Computed values

| Crystal | System | Functional | Remark | Result |
|---|---|---|---|---|
| bare (010) face of beta-Ga2O3 | surface Ga atom (bonded to 3 O, and to F of the adsorbate; 0.1 Å below the adsorbate-free surface's top heavy atom; Ga-O 1.76 to 1.87 Å, Ga-adsorbate F 1.97 Å) beside reacted HF (split into F (on Ga) and H (on O)), 0.73 nm⁻² coverage | PBEsol ΔSCF on r²SCAN+rVV10 geometries | its lab check passed, but had no case like this; the surface is metastable, as it has a lower form; other products may be lower | Ga 2p3/2 chemical shift referenced to the substrate's own Ga 2p3/2 line 0.29 eV |
| bare GaN(10-10) surface | surface Ga atom (bonded to 3 N, and to O of the adsorbate; level with the adsorbate-free surface's top heavy atom) beside intact adsorbed AlMe2(OiPr), 1.01 nm⁻² coverage | r²SCAN ΔSCF on r²SCAN+rVV10 geometries | its lab check passed, but had no case like this; at best metastable, as a reacted form is lower | Ga 2p3/2 chemical shift referenced to the substrate's own Ga 2p3/2 line 0.16 eV; Ga 2p3/2 XPS shift due to initial-state effects, measured from the substrate's own peak -0.09 eV; final-state contribution to the Ga 2p3/2 core-level shift relative to the substrate peak 0.25 eV |
| bare GaAs(110) surface | surface Ga atom (bonded to 3 As, and to Cl of the adsorbate; 0.3 Å below the adsorbate-free surface's top heavy atom) beside the adsorbed product of the step TiCl4 → TiCl3* + Cl*, 0.74 nm⁻² coverage | r²SCAN ΔSCF on r²SCAN+rVV10 geometries | its lab check passed, but had no case like this; the product may have lower forms | Ga 2p3/2 chemical shift referenced to the substrate's own Ga 2p3/2 line 0.13 eV; Ga 2p3/2 XPS shift due to initial-state effects, measured from the substrate's own peak -0.20 eV; final-state contribution to the Ga 2p3/2 core-level shift relative to the substrate peak 0.33 eV |
| amorphous InGaZnO4 with 6.9 OH groups/nm² | Ga atom (bonded to 3 N, and to O of the surface) of intact adsorbed Ga(NMe2)3, 0.86 nm⁻² coverage | PBEsol ΔSCF on r²SCAN+rVV10 geometries | not checked against measurements; one small patch, and a learned potential made the glass; the surface is metastable, as it has a lower form; a bond of the surface opens | core-level Ga 2p3/2 binding-energy shift (relative to Ga bonded to 3 N in gaseous Ga(NMe2)3) -0.65 eV |
| bare In0.5Ga0.5As(110) surface | surface Ga atom (bonded to 3 As, and to Cl of the adsorbate; 0.4 Å below the adsorbate-free surface's top heavy atom) beside reacted Si2Cl6 (split into Cl5Si2 (on As) and Cl (on Ga)), 0.69 nm⁻² coverage | HSE06 ΔSCF on r²SCAN+rVV10 geometries | its lab check passed, but had no case like this; the alloy is an ordered stand-in; other products may be lower | Ga 2p3/2 chemical shift referenced to the substrate's own Ga 2p3/2 line 0.13 eV |